Calculated properties

r2SCAN + spin-orbit coupling run on cubic Li₂PdAl [F4̄3m], crystal structure from r2SCAN finished: specific Sharvin conductance, (001) plane = 0.931 ×10¹⁵ S/m², specific Sharvin conductance, (110) plane = 0.884 ×10¹⁵ S/m², specific Sharvin conductance, (111) plane = 0.903 ×10¹⁵ S/m²
RPBE//rev-vdW-DF2 run on the reaction CH3CH(CH3)CH3* → CH3C(CH3)CH3* + H* on Ru/Si-terminated CsCl-type RuSi(110) finished: E_a,app (from the gas-phase reactant) = 1.90 eV